Q: What does PBEsol ΔSCF on r²SCAN+rVV10 geometries give for an N atom (bonded to 2 C, and to Si of the surface) of intact adsorbed pyridine on amorphous Si3N4 with 4.3 F and 4.3 NH per nm² (coverage 0.86 per nm²) (remark: its lab check passed, but had no case like this; one small patch, and a learned potential made the glass; the surface is metastable, as it has a lower form; less sure, as electrons probably drifted into a level that the hole pulls down)?
A: The core-level N 1s binding energy (from the vacuum level of the adsorbate-free surface, calibrated to one measured line) is 405.81 eV and the core-level N 1s binding-energy shift (relative to the substrate's own line) is 2.88 eV.